compound & system & functional & remark & result \\
\hline
low-density amorphous structure of InGaZnO$_{4}$ at 5.53 grams per cubic centimetre & O atom (bonded to 1 In and 1 Ga; 3.59 Å from the defect) at interstitial H (charge -1; as H on metal; nearest metals Zn at 1.7 Å, In at 1.9 Å, Zn at 3.0 Å, Ga at 3.3 Å and Ga at 3.5 Å) & HSE06 on r2SCAN geometries & such values missed their lab check; a learned potential made the glass; usually not the lowest form at this charge & NQCC C_Q for ¹⁷O 5.04 MHz \\
SiO$_{2}$ on the (0001) and (000-1) surfaces of 4H-SiC & Si atom (bonded to 4 O at 1.58 to 1.89 Å; 3.2 Å from the defect's centre; 2.3 Å into the amorphous SiO2 from the interface at the C face (000-1) of 4H-SiC) at an O vacancy (charge +2; 3.8 Å into the amorphous SiO2 from the interface at the C face (000-1) of 4H-SiC) in a stack & HSE06 ΔSCF & atoms' shifts narrowly missed their lab check; one small model of the interface; atoms move off their sites; the frozen core made Si's shifts 12% too large in test molecules; includes this model's interface dipole & ΔBE(Si 2p) vs. the interior average of defect-free 4H-SiC 4.29 eV \\
the gas-phase reaction Ca(OAc)2 → Ca(OAc) + OAc & - & ωB97M-V//PBE0-D3(BJ) & not checked against measurements & bond dissociation enthalpy, ΔH_298 562.9 kJ mol⁻¹; reaction Gibbs free energy at 298 K and 1 bar 510 kJ mol⁻¹; reaction Gibbs free energy at 500 K and 1 bar 471 kJ mol⁻¹; reaction Gibbs free energy at 700 K and 1 bar 433 kJ mol⁻¹ \\
Cl on O's site in amorphous In-Ga-Zn oxide (In:Ga:Zn = 1:3:2) & at an O site originally bonded to Ga at 1.85 Å, In at 2.06 Å, In at 2.12 Å, Zn at 2.47 Å & DD-PBE0 & a learned potential made the glass; not checked against measurements; one site in one model & ΔE$_{rxn}$ of O vacancy filling (½Cl$_{2}$ reference, charge 0 → +1, E$_{F}$ = E$_{C}$, negative when favored) -0.27 eV; ΔE$_{rxn}$ of O vacancy filling (½Cl$_{2}$ reference, charge +2 → +1, E$_{F}$ = E$_{C}$, negative when favored) -2.44 eV \\
a-Al$_{2}$O$_{3}$ & reaction Al-O + H2S → Al-SH + H-O of one molecule with one Al-O bond, representative scissile bond of 1.75 Å, attacked Al center 4-fold coordinated by O, departing O 3-fold by Al, angled 123° and 132° from that bond & r2SCAN+rVV10 & a learned potential made the glass; other bonds change too & ΔZPE of the pre-reaction complex (vs. free molecule + bare glass) 0.16 eV \\
hydroxyl-covered monoclinic HfO$_{2}$(-111) with OH densities of 2.3 nm⁻² (terminal) and 2.3 nm⁻² (bridging) & Si atom (in C3H9Si; bonded to 3 C, and to O of the surface) of the adsorbed product of the step O-H* + SiMe3Cl → O-SiMe3* + HCl, surface coverage 0.76 nm⁻² & r2SCAN+rVV10 & the product may have lower forms & length of the shortest silicon–carbon bond 1.86 angstrom; longest Si–C bond length 1.88 angstrom; bond length between adsorbate Si and surface O 1.63 angstrom; z coordinate relative to the highest non-hydrogen atom of the slab without adsorbate 1.4 angstrom \\
the gas-phase reaction TaBr → Ta + Br & - & PBE0-D3(BJ) & spin-orbit coupling is treated only roughly; a ground state's spin is unsure & bond dissociation enthalpy, ΔH_298 344.8 kJ mol⁻¹; reaction entropy ΔS$_{r}$ (298 K, 1 bar) 92 J/(mol K) \\
monoclinic HfO2(010) between TiN(001) electrodes with 3.7 more O per nm² & O atom (bonded to 1 Ti at 1.92 Å and 3 Hf at 2.19 to 2.43 Å; bonded to the added Ti; 4.2 Å into the monoclinic HfO2(010) from the electrode's outer plane) at Ti on Hf's site (3.2 Å into the monoclinic HfO2(010) from the electrode's outer plane) in a stack & PBEsol ΔSCF on r2SCAN geometries & atoms' shifts narrowly missed their lab check; one small model of the interface & O 1s chemical shift relative to the same atom in the absence of the defect 0.06 eV; initial-state term of ΔE$_{B}$(O 1s) relative to the same atom in the defect-free model 0.33 eV; final-state term of ΔE$_{B}$(O 1s) relative to the same atom in the defect-free model -0.27 eV \\